Computed values

With optB88-vdW on rev-vdW-DF2 geometries, we obtain for an ordered monolayer of the thiol C11H25NS (R-SH → RS* + ½ H2, R = 11-aminoundecyl) on bare Ni(111) (4.81 molecules per nm², 1 per cell) (remark: not checked against measurements; uncertain by about 0.2 μB) a spin moment change Δms of the FM slab on coating of -0.4 μB per molecule.